DFT results

Task: estimate the r2SCAN+rVV10 result for Al(HPO₄)(H₂PO₄)·4H₂O (#4).
Answer: electron effective mass along a direction 5° from [101̄] 0.49 m₀, b-axis electron effective mass 0.50 m₀ and electron effective mass along a direction 3° from [101] 0.51 m₀

Q: What does r2SCAN+rVV10 shifted to the HSE06 gap give for C₁₂H₁₇AlK₄O₁₈ (#2)?
A: The n(589 nm) at 22° from the b axis is 1.55, the refractive index at 589 nm in a direction 25° from the a axis is 1.57 and the refractive index at 27° from [001] at a wavelength of 589 nm is 1.61.